Simulation summary

At the LDA level, HgO (mercury(II) oxide) (P6₃mc) (remark: doubtful: it includes the strain energy of another functional's geometry) shows an energy relative to the Pnma structure of 136.6 meV/atom. According to AM05, Ni₂Ge (dinickel germanide) (P4/nmm) (remark: doubtful: it includes the strain energy of another functional's geometry) has an energy relative to the Pnma structure of 63.11 meV/atom. At the r2SCAN level, HfSi (F-43m) shows an energy relative to the Pnma structure of 1322 meV/atom. At the HSE06+D3 level, CO₂ (carbon dioxide) (P4₂/mnm) shows an energy relative to the Pnma structure of -4.69 meV/atom. According to PBEsol, HfNiGe (P2₁/m) has an energy relative to the Pnma structure of 4.08 meV/atom. At the HSE06+D3(BJ) level, BiSF (P6₃mc) (remark: doubtful: it includes the strain energy of another functional's geometry) shows an energy relative to the Pnma structure of 80.28 meV/atom. According to WC, CsPbBr₃ (cesium lead tribromide) (I4/mcm) (remark: doubtful: it includes the strain energy of another functional's geometry) has an energy relative to the Pnma structure of 2.87 meV/atom. At the optPBE-vdW level, ZrMoSi (I4/mmm) (remark: doubtful: it includes the strain energy of another functional's geometry) shows an energy relative to the Pnma structure of 72.99 meV/atom. According to WC, IrGe (P63mc) (remark: doubtful: it includes the strain energy of another functional's geometry) has an energy relative to the Pnma structure of 615.3 meV/atom. At the PBEsol+SOC level, MoCoSi (F-43m) (remark: doubtful: it includes the strain energy of another functional's geometry) shows an energy relative to the Pnma structure of 301.3 meV/atom. At the RPA@r²SCAN level, NbNiSi (Imm2) shows an energy relative to the Pnma structure of 72.31 meV/atom. According to AM05, CsCl-type iron monoaluminide (remark: doubtful: it includes the strain energy of another functional's geometry) has an energy relative to the Pnma structure of -96.36 meV/atom. According to vdW-DF-C09, TaCo (R3̄m) (remark: doubtful: it includes the strain energy of another functional's geometry) has an energy relative to the Pnma structure of 477.3 meV/atom. At the PET-OMat-S (machine-learned potential) level, 1T-HfSe2 (P-3m1) (remark: doubtful: it includes the strain energy of another functional's geometry) shows an energy relative to the Pnma structure of -254.5 meV/atom. At the PBEsol level, ZrAuSn (P63/mmc) shows an energy relative to the Pnma structure of 17.40 meV/atom. According to r2SCAN, LuFeSi (P6̄2m) (remark: doubtful: the cells may be in different spin or electronic states, so their differences needn't come from the stated change) has an energy relative to the Pnma structure of -88.11 meV/atom. At the LDA level, TiPdGe (F4̄3m) shows an energy relative to the Pnma structure of 105.5 meV/atom. According to LDA (VWN), TaNiGe (P6̄2m) (remark: doubtful: it includes the strain energy of another functional's geometry) has an energy relative to the Pnma structure of 85.27 meV/atom. At the PET-OMat-S+D3(BJ) (machine-learned potential) level, LiVPO₅ (C2/m) shows an energy relative to the Pnma structure of 132.0 meV/atom. According to vdW-DF-cx, VS (Fm-3m) (remark: not the ground state; doubtful: it includes the strain energy of another functional's geometry) has an energy relative to the Pnma structure of 476.4 meV/atom. According to LAK, TiIrGe (P6̄m2) (remark: doubtful: it includes the strain energy of another functional's geometry) has an energy relative to the Pnma structure of 42.12 meV/atom. According to r²SCAN+rVV10, CSe₂ (carbon diselenide) (Pa3̄) has an energy relative to the Pnma structure of 3.30 meV/atom. At the r2SCAN level, CsCl-type IrGa (Pm-3m) shows an energy relative to the Pnma structure of -93.94 meV/atom. According to HSEsol, WP (tungsten phosphide) (I4₁md) (remark: doubtful: it includes the strain energy of another functional's geometry) has an energy relative to the Pnma structure of 13.84 meV/atom.